Computed values

At the LAK on r2SCAN geometries level, an O atom (neighbours In at 2.14 Å (which has 5 O), In at 2.22 Å (5 O), In at 2.32 Å (4 O), In at 2.33 Å (6 O); 2.74 Å from the defect) at an O vacancy (charge +1; the missing O was bonded to 1 In and 3 Zn; nearest metals In at 2.1 Å, Zn at 2.2 Å, Zn at 2.5 Å, Zn at 2.7 Å and Zn at 3.3 Å) in amorphous In-Ga-Zn oxide (In:Ga:Zn = 3:1:1) (remark: a learned potential made the glass; it may ionize in a larger cell; this form is never the stable one in HSE06) shows a s-projected atomic spin population (PAW sphere) of 0.012 electrons and a p-orbital spin population in the atom's PAW sphere of 0.046 electrons. At the DFT (r2SCAN) level, an O atom (neighbours Ga at 1.86 Å (which has 4 O), Ga at 1.93 Å (5 O), Ga at 2.02 Å (5 O); 2.68 Å from the defect) at an O vacancy holding one H (charge 0; as H on metal; the missing O was bonded to 3 Ga; nearest metals Ga at 1.4 Å, Ga at 1.8 Å, Ga at 2.6 Å, Ga at 3.4 Å and Ga at 3.5 Å) in Ga₂O₃ (amorphous) (remark: a learned potential made the glass; this form is never the stable one in HSE06) shows a s-projected atomic spin population (PAW sphere) of 0.010 electrons and a p-orbital spin population in the atom's PAW sphere of 0.118 electrons. At the LAK on r2SCAN geometries level, an O atom (neighbours Ga at 1.84 Å (which has 4 O), Ga at 1.84 Å (3 O), In at 2.19 Å (6 O); 2.59 Å from the defect) at an O vacancy (charge +1; the missing O was bonded to 3 Ga; nearest metals Ga at 1.7 Å, Ga at 1.8 Å, Ga at 2.3 Å, Ga at 2.7 Å and Ga at 3.4 Å) in amorphous In-Ga mixed oxide with a molar In-to-Ga ratio of 1:5 (remark: a learned potential made the glass; the structure isn't a minimum in HSE06; this form is never the stable one in HSE06) shows a s-projected atomic spin population (PAW sphere) of 0.006 electrons and a p-orbital spin population in the atom's PAW sphere of 0.062 electrons. At the DFT (r2SCAN) level, an In atom (neighbours O at 2.08, 2.10, 2.14, 2.19 and 2.20 Å; nearest metal In at 3.13 Å; 2.27 Å from the defect) at an O vacancy (charge +1; the missing O was bonded to 2 In and 1 Zn; nearest metals In at 2.1 Å, In at 2.3 Å, Zn at 2.3 Å, In at 3.0 Å and In at 3.2 Å) in a-InGaZnO (In:Ga:Zn = 2:1:3) (remark: a learned potential made the glass; this form is never the stable one in HSE06) shows a s-projected atomic spin population (PAW sphere) of 0.002 electrons, a p-orbital spin population in the atom's PAW sphere of 0.003 electrons and a d component of the site-projected spin magnetisation (PAW sphere) of 0.004 electrons. At the DFT (r2SCAN) level, a Zn atom (neighbours O at 1.94, 1.96, 1.96 and 2.14 Å; nearest metal Zn at 2.82 Å; 1.97 Å from the defect) at an O vacancy (charge +1; the missing O was bonded to 2 In and 2 Zn; nearest metals Zn at 2.0 Å, In at 2.3 Å, Zn at 2.5 Å, In at 2.9 Å and Zn at 3.3 Å) in amorphous In-Zn mixed oxide with a molar In-to-Zn ratio of 1:5 (remark: a learned potential made the glass; it may ionize in a larger cell; this form is never the stable one in HSE06) shows a s-projected atomic spin population (PAW sphere) of 0.011 electrons, a p-orbital spin population in the atom's PAW sphere of 0.010 electrons and a d component of the site-projected spin magnetisation (PAW sphere) of 0.006 electrons. According to HSE06 on r2SCAN geometries, a Zn atom (neighbours O at 1.91, 1.95, 2.20 and 2.27 Å; nearest metal Zn at 3.15 Å; 2.1 Å from the defect) at an O vacancy (charge +1; the missing O was bonded to 4 Zn; nearest metals Zn at 1.7 Å, Zn at 2.1 Å, Zn at 2.1 Å, Zn at 2.6 Å and Zn at 3.2 Å) in amorphous Ga-Zn mixed oxide with a molar Ga-to-Zn ratio of 1:2 (remark: a learned potential made the glass; this form is never the stable one in HSE06) has a s-projected atomic spin population (PAW sphere) of 0.029 electrons, a p-orbital spin population in the atom's PAW sphere of 0.023 electrons and a d component of the site-projected spin magnetisation (PAW sphere) of 0.004 electrons. According to HSE06 on r2SCAN geometries, an In atom (neighbours O at 2.06, 2.07, 2.09, 2.15 and 2.19 Å; nearest metal In at 3.08 Å; 4.14 Å from the defect) at an O vacancy holding one H (charge 0; as H on metal; the missing O was bonded to 1 In, 1 Ga and 1 Zn; nearest metals Zn at 2.0 Å, Ga at 2.2 Å, In at 2.2 Å, Ga at 3.0 Å and Zn at 3.5 Å) in amorphous In-Ga-Zn oxide (In:Ga:Zn = 2:1:1) (remark: a learned potential made the glass; the structure isn't a minimum in HSE06; it may ionize in a larger cell; this form is never the stable one in HSE06) has a s-projected atomic spin population (PAW sphere) of 0.002 electrons, a p-orbital spin population in the atom's PAW sphere of 0.002 electrons and a d component of the site-projected spin magnetisation (PAW sphere) of 0.001 electrons. According to HSE06 on r2SCAN geometries, a Zn atom (neighbours O at 1.95, 2.03 and 2.04 Å; H at 1.73 Å; nearest metal Zn at 2.81 Å; 1.73 Å from the defect) at an O vacancy holding one H (charge 0; as H on metal; the missing O was bonded to 1 In and 2 Zn; nearest metals Zn at 1.8 Å, Zn at 1.8 Å, In at 2.6 Å, Ga at 3.3 Å and Ga at 3.7 Å) in a-InGaZnO (In:Ga:Zn = 1:2:1) (remark: a learned potential made the glass; this form is never the stable one in HSE06) has a s-projected atomic spin population (PAW sphere) of -0.002 electrons, a p-orbital spin population in the atom's PAW sphere of 0.002 electrons and a d component of the site-projected spin magnetisation (PAW sphere) of 0.005 electrons. According to HSE06 on r2SCAN geometries, an In atom (neighbours O at 2.02, 2.08, 2.08 and 2.18 Å; nearest metal Ga at 3.32 Å; 4.49 Å from the defect) at an O vacancy holding one H (charge 0; as H on metal; the missing O was bonded to 1 In, 1 Ga and 1 Zn; nearest metals Ga at 1.6 Å, In at 1.8 Å, Ga at 2.6 Å, Ga at 3.5 Å and Ga at 3.6 Å) in InGaZnO₄ (amorphous) (remark: a learned potential made the glass; the structure isn't a minimum in HSE06; this form is never the stable one in HSE06) has a s-projected atomic spin population (PAW sphere) of 0.001 electrons, a p-orbital spin population in the atom's PAW sphere of 0.001 electrons and a d component of the site-projected spin magnetisation (PAW sphere) of 0.000 electrons. At the HSE06 on r2SCAN geometries level, an In atom (neighbours O at 2.06, 2.12, 2.16, 2.18 and 2.24 Å; nearest metal Zn at 2.92 Å; 4.49 Å from the defect) at interstitial H (charge 0; as a hydroxyl; nearest metals Ga at 2.1 Å, Ga at 2.4 Å, Zn at 2.4 Å, Ga at 2.6 Å and Ga at 3.3 Å) in a-InGaZnO (In:Ga:Zn = 1:4:1) (remark: a learned potential made the glass; it may ionize in a larger cell; this form is never the stable one in HSE06) shows a s-projected atomic spin population (PAW sphere) of 0.001 electrons, a p-orbital spin population in the atom's PAW sphere of 0.000 electrons and a d component of the site-projected spin magnetisation (PAW sphere) of 0.000 electrons. At the LAK on r2SCAN geometries level, an O atom (neighbours Ga at 1.87 Å (which has 5 O), Zn at 1.92 Å (4 O), Zn at 1.95 Å (4 O); 5.95 Å from the defect) at an O vacancy holding one H (charge 0; as H on metal; the missing O was bonded to 2 Ga and 1 Zn; nearest metals Zn at 1.8 Å, Ga at 1.9 Å, Zn at 2.5 Å, Ga at 2.8 Å and Ga at 3.3 Å) in amorphous Ga-Zn mixed oxide with a molar Ga-to-Zn ratio of 1:1 (remark: a learned potential made the glass; this form is never the stable one in HSE06) shows a s-projected atomic spin population (PAW sphere) of 0.009 electrons and a p-orbital spin population in the atom's PAW sphere of 0.067 electrons. According to LAK on r2SCAN geometries, an In atom (neighbours O at 2.10, 2.14, 2.15, 2.20, 2.20 and 2.62 Å; nearest metal Zn at 3.20 Å; 4.19 Å from the defect) at interstitial H (charge 0; as H on metal; nearest metals In at 2.3 Å, Ga at 2.3 Å, In at 2.4 Å, Ga at 2.4 Å and Ga at 2.9 Å) in a-InGaZnO (In:Ga:Zn = 2:2:1) (remark: a learned potential made the glass; this form is never the stable one in HSE06) has a s-projected atomic spin population (PAW sphere) of 0.002 electrons, a p-orbital spin population in the atom's PAW sphere of 0.005 electrons and a d component of the site-projected spin magnetisation (PAW sphere) of 0.003 electrons. At the DFT (r2SCAN) level, an O atom (neighbours Zn at 2.02 Å (which has 4 O), Zn at 2.03 Å (4 O), Zn at 2.10 Å (4 O), Zn at 2.14 Å (4 O), Zn at 2.29 Å (5 O); H at 2.13 Å; 2.13 Å from the defect) at interstitial H (charge 0; as H on metal; nearest metals Zn at 1.7 Å, Zn at 2.0 Å, Zn at 2.0 Å, Zn at 2.7 Å and Zn at 3.1 Å) in amorphous In-Zn mixed oxide with a molar In-to-Zn ratio of 1:3 (remark: a learned potential made the glass; the structure isn't a minimum in HSE06; this form is never the stable one in HSE06) shows a s-projected atomic spin population (PAW sphere) of 0.005 electrons and a p-orbital spin population in the atom's PAW sphere of 0.149 electrons. At the LAK on r2SCAN geometries level, a Zn atom (neighbours O at 1.93, 1.93 and 1.93 Å; nearest metal In at 2.95 Å; 1.82 Å from the defect) at an O vacancy (charge +1; the missing O was bonded to 3 In and 1 Zn; nearest metals Zn at 1.8 Å, In at 2.1 Å, In at 2.1 Å, In at 2.9 Å and In at 3.1 Å) in amorphous In-Zn mixed oxide with a molar In-to-Zn ratio of 1:1 (remark: a learned potential made the glass; it may ionize in a larger cell; this form is never the stable one in HSE06) shows a s-projected atomic spin population (PAW sphere) of 0.032 electrons, a p-orbital spin population in the atom's PAW sphere of 0.043 electrons and a d component of the site-projected spin magnetisation (PAW sphere) of 0.011 electrons. At the HSE06 on r2SCAN geometries level, an O atom (neighbours Zn at 1.92 Å (which has 5 O), Zn at 1.94 Å (4 O), Zn at 1.99 Å (5 O), Zn at 2.00 Å (5 O); 2.33 Å from the defect) at interstitial H (charge 0; as H on metal; nearest metals Zn at 1.8 Å, Zn at 2.4 Å, Ga at 2.7 Å, Ga at 2.8 Å and In at 3.3 Å) in a-InGaZnO (In:Ga:Zn = 1:3:6) (remark: a learned potential made the glass; the structure isn't a minimum in HSE06; this form is never the stable one in HSE06) shows a s-projected atomic spin population (PAW sphere) of 0.008 electrons and a p-orbital spin population in the atom's PAW sphere of 0.121 electrons. At the LAK on r2SCAN geometries level, an In atom (neighbours O at 2.04, 2.13, 2.15 and 2.52 Å; nearest metal Ga at 2.92 Å; 2.04 Å from the defect) with the most spin in its sphere at an O vacancy (charge +1; the missing O was bonded to 2 In, 1 Ga and 1 Zn; nearest metals In at 2.0 Å, In at 2.0 Å, Ga at 2.2 Å, Zn at 2.5 Å and Zn at 3.6 Å) in a-InGaZnO (In:Ga:Zn = 1:3:2) (remark: a learned potential made the glass; this form is never the stable one in HSE06) shows a s-projected atomic spin population (PAW sphere) of 0.131 electrons, a p-orbital spin population in the atom's PAW sphere of 0.080 electrons and a d component of the site-projected spin magnetisation (PAW sphere) of 0.002 electrons.